Simulation summary

Compound	Space group	System	Functional	Remark	Result
tetragonal Ta4Mo	I4/m, no. 87	-	PET-OMAD-S (machine-learned potential)	-	enthalpy of formation -0.10 eV atom⁻¹
YAlSi	-	(110) thin film, ca. 7 Å thick, in the ordered crystal's own setting, outermost Al sites occupied by Cd	HSE	-	average DOS within approximately ±0.2 eV of the Fermi level 0.406 states/eV per atom
tetragonal La8Ge5As	I-4, no. 82	neutral As_Ge defect (site 1 of 2), relative to the pure elements, supercell of 28 atoms	HSE	doubtful: it includes the strain energy of another functional's geometry	defect formation energy -1.29 eV
monoclinic MnFe4PtNi2	Cm, no. 8	(010)-oriented surface, t_film = 5.4 Å	LDA	-	workfunction 4.12 eV
orthorhombic NiPt3Ge2	Pmc21, no. 26	-	r²SCAN	-	elastic-constant Debye temperature T_D 215.0 K
tetragonal FeAl3Si2	I4cm, no. 108	neutral Vac_Fe defect, relative to the pure elements, supercell of 24 atoms	GGA-PBEsol	-	defect formation energy 3.03 eV
hexagonal YPd2Sn	P63/mmc, no. 194	neutral Sn_Pd defect, supercell size: 32 atoms	r²SCAN	-	average DOS within approximately ±0.4 eV of the Fermi level 0.458 states/eV per atom
cubic MgScAu2	Fm-3m, no. 225	(110)-oriented surface, t_film = 9.3 Å	HSE12s	doubtful: it includes the strain energy of another functional's geometry	surface energy per unit area 1.11 J/m^2
tetragonal Ba2TaRuO6	P4/mmm, no. 123	P_O defect (next to 2 Ta), site fraction 1/24	SevenNet-l3i5 (machine-learned potential)	-	substitutional energy 6.55 eV
BeAg2SiTeSe3	P1	-	r²SCAN	-	threshold energy for strong absorption (10 per micrometer) 2.555 eV; reflectance R at λ = 589 nm 27.12 %; refractive index at 589 nm 3.171; imaginary refractive index (589 nm) 0.097; refractive index at 193 nm 2.074; imaginary refractive index (193 nm) 1.806
tetragonal Mg2Pd	I41/amd, no. 141	neutral Vac_Mg defect (14-fold site), supercell size: 48 atoms, chemical potential limit: Mg-rich	HSE	doubtful: it includes the strain energy of another functional's geometry	defect formation energy 1.68 eV
monoclinic Mg4In3Ga2	C2/m, no. 12	(001)-oriented surface, t_film = 8.9 Å	GGA-PBEsol	-	workfunction 4.26 eV
Hf3Si2	-	(101) thin film, roughly 8 angstroms thick	HSE	-	average DOS within approximately ±0.2 eV of the Fermi level 0.538 states/eV per atom
trigonal Sc9Ga3O2	P-3m1, no. 164	Pb_Ga defect (site 2 of 2), site fraction 1/6	PET-MAD-S 1.6 (machine-learned potential)	-	substitutional energy 0.42 eV
MoP2	Cmc21	V substituting for Mo, 1 in 12	r²SCAN	-	unit-cell parameter a 3.162 angstrom; b lattice parameter 11.18 angstrom; lattice parameter c 4.989 angstrom; average distance from the dopant site to its 7 nearest neighbors 2.456 angstrom; volume change per atom -0.446 %
monoclinic Ta2MoGe2Si4	C2, no. 5	neutral Vac_Si defect (next to 2 Ge, 3 Mo, 3 Si and 2 Ta), supercell size: 27 atoms	r²SCAN	-	mean outward displacement of first-shell atoms from the defect site -0.026 angstrom; largest displacement of a host atom 0.186 angstrom